Calculated properties

| Crystal | Space group | Theory | Result |
|---|---|---|---|
| monoclinic Na2AgU2Se6 | C2/m, No. 12 | r2SCAN+rVV10 | average Bader charge of Na 0.86 e; average Bader charge of Ag 0.42 e; average Bader charge of U 2.00 e; average Bader charge of Se -1.02 e |
| orthorhombic Ag5AuSn2 | Pbam, No. 55 | DFT (r2SCAN) | average Bader charge of Ag -0.03 e; average Bader charge of Au -0.57 e; average Bader charge of Sn 0.37 e |
| Ti8MoSb2 | Immm | DFT (r2SCAN) | average Bader charge of Ti 0.75 e; average Bader charge of Mo -2.18 e; average Bader charge of Sb -1.89 e |
| Rb2PbSeS | P21/m | r2SCAN+rVV10 | average Bader charge of Rb 0.80 e; average Bader charge of Pb 0.70 e; average Bader charge of Se -1.10 e; average Bader charge of S -1.20 e |
| orthorhombic BaAuZn2Al | Imm2, No. 44 | DFT (r2SCAN) | average Bader charge of Ba 1.27 e; average Bader charge of Au -1.63 e; average Bader charge of Zn -0.29 e; average Bader charge of Al 0.94 e |
| monoclinic LuCrOS2 | C2/m, No. 12 | DFT (r2SCAN) | average Bader charge of Lu 2.12 e; average Bader charge of Cr 1.48 e; average Bader charge of O -1.36 e; average Bader charge of S -1.11 e |
| orthorhombic Y4SiSe3 | Cmmm, No. 65 | DFT (r2SCAN) | average Bader charge of Y 1.73 e; average Bader charge of Si -2.23 e; average Bader charge of Se -1.56 e |
| tetragonal Li2LaAlO4 | I-42m, No. 121 | DFT (r2SCAN) | average Bader charge of Li 0.89 e; average Bader charge of La 2.13 e; average Bader charge of Al 2.54 e; average Bader charge of O -1.61 e |
| cubic BaNiGa | P213, No. 198 | DFT (r2SCAN) | average Bader charge of Ba 1.16 e; average Bader charge of Ni -0.78 e; average Bader charge of Ga -0.38 e |
| Sb3SeI7 | P3m1 | r2SCAN+rVV10 | average Bader charge of Sb 1.04 e; average Bader charge of Se -0.61 e; average Bader charge of I -0.36 e |
| CoNi | R-3m | DFT (r2SCAN) | average Bader charge of Co 0.10 e; average Bader charge of Ni -0.10 e |
| trigonal YPdPt2Si2 | P-3m1, No. 164 | DFT (r2SCAN) | average Bader charge of Y 1.88 e; average Bader charge of Pd -0.20 e; average Bader charge of Pt -1.79 e; average Bader charge of Si 0.95 e |
| hexagonal Ca2Sn3O8 | P63mc, No. 186 | DFT (r2SCAN) | average Bader charge of Ca 1.61 e; average Bader charge of Sn 2.51 e; average Bader charge of O -1.35 e |
| monoclinic Cs2Ca3(SO4)4 | P21/c, No. 14 | DFT (r2SCAN) | average Bader charge of Cs 0.92 e; average Bader charge of Ca 1.69 e; average Bader charge of S 4.10 e; average Bader charge of O -1.46 e |
| tetragonal YIr2In7 | I4/mmm, No. 139 | DFT (r2SCAN) | average Bader charge of Y 1.50 e; average Bader charge of Ir -1.37 e; average Bader charge of In 0.18 e |
| monoclinic Zn2VO3(PO4) | Cm, No. 8 | DFT (r2SCAN) | average Bader charge of Zn 1.45 e; average Bader charge of V 2.33 e; average Bader charge of P 3.89 e; average Bader charge of O -1.30 e |
| monoclinic LiTcF5 | C2/c, No. 15 | DFT (r2SCAN) | average Bader charge of Li 0.92 e; average Bader charge of Tc 2.45 e; average Bader charge of F -0.68 e |
| TlAuBr2Cl2 | C2/c | r2SCAN+rVV10 | average Bader charge of Tl 0.77 e; average Bader charge of Au 0.67 e; average Bader charge of Br -0.29 e; average Bader charge of Cl -0.43 e |
| YbYCl6 | C2 | r2SCAN+rVV10 | average Bader charge of Yb 2.06 e; average Bader charge of Y 2.18 e; average Bader charge of Cl -0.71 e |
| monoclinic TiV2Mo6 | C2/m, No. 12 | DFT (r2SCAN) | average Bader charge of Ti 1.14 e; average Bader charge of V 0.59 e; average Bader charge of Mo -0.39 e |
| orthorhombic PbBiCu4FeS6 | Pmc21, No. 26 | DFT (r2SCAN) | average Bader charge of Pb 1.09 e; average Bader charge of Bi 1.27 e; average Bader charge of Cu 0.53 e; average Bader charge of Fe 1.07 e; average Bader charge of S -0.92 e |
| orthorhombic FeAl5 | Pmma, No. 51 | DFT (r2SCAN) | average Bader charge of Fe -3.99 e; average Bader charge of Al 0.80 e |
| rhombohedral FrAmS2 | R-3m, No. 166 | r2SCAN+rVV10 | average Bader charge of Fr 0.79 e; average Bader charge of Am 1.76 e; average Bader charge of S -1.27 e |
| TiTa4S8 | P63/mmc | DFT (r2SCAN) | average Bader charge of Ti 1.69 e; average Bader charge of Ta 1.66 e; average Bader charge of S -1.04 e |